DFT results

[PBEsol] Ag3CoTi4 [P4/mmm] (remark: doubtful: it relaxed to a cell whose proportions differ from the given one's by over 8%): volume = 15 Å³/atom
[optPBE-vdW] Ga2Se2Te [I41md], Cd_Ga defect, 1-in-12 replacement (remark: doubtful: it includes the strain energy of another functional's geometry): substitution energy = 0.9 eV
[SevenNet-l3i5 (machine-learned potential)] Pd3Fe [R-3m], (11-20) surface plane, 4.1 Å thick film: surface energy = 1.3 J/m2
[HSE06] Y3Au2Zn, (110) film, about 13 Å thick: computed band gap = 0.0 eV
[r2SCAN] Al6Fe [Cmcm], Sn_Fe defect, 25% Sn substitution: density of states within about 0.4 eV of the Fermi level = 0.405 states/eV per atom
[optB88-vdW] Ru5V4Zr [P4/mmm], (1 1 0) surface plane, 4.2 Å thick film: work function = 4.2 eV
[PET-MAD-S 1.6 (machine-learned potential)] Pt2S3 [C2/m], Se_S defect (site 3 of 3), 1-in-18 replacement (remark: doubtful: it includes the strain energy of another functional's geometry): substitution energy = 0.0 eV
[r2SCAN] TiSc4N5 [I4/mmm], (1 1 0) surface plane, 8.8 Å thick film: work function = 2.5 eV
[SevenNet-0 (machine-learned potential)] TaSrNO2 [P4mm], v_Ta^{0} defect, 30-atom supercell, referenced to the pure elements: defect formation energy = 12.5 eV
[LDA] 4Hb-TaS2 [P63/mmc], sheet, 1 layer: density of states within about 0.2 eV of the Fermi level = 0.542 states/eV per atom
[r2SCAN] Pb2Ru [I4/mcm]: volume = 22 Å³/atom
[r2SCAN] GaNiTa [I4mm], (1 1 0) surface plane, 12.1 Å thick film: density of states within about 0.2 eV of the Fermi level = 0.579 states/eV per atom
[LAK] Al2AgLiSe4 [I-4], Sn_Al defect (site 2 of 2), 1-in-8 replacement: net spin moment of the cell = 1 μB, largest spin moment on one atom = 0.172 μB
[PBEsol] Zn3HgCd2Se6 [Cm], v_Se^{0} defect (next to 2 Cd and 2 Zn), 36-atom supercell, referenced to the pure elements: defect formation energy = 2.6 eV
[PBEsol] Cu4Pd [P42/m]: density of states within about 0.4 eV of the Fermi level = 0.318 states/eV per atom
[PBEsol] FeCaB [P4/nmm], B_i^{0} defect, cell size N_atoms = 24: density of states within about 0.4 eV of the Fermi level = 0.773 states/eV per atom, spin polarisation near the Fermi level = -27.15 %, net spin moment of the cell = 6.095 μB, largest spin moment on one atom = 0.800 μB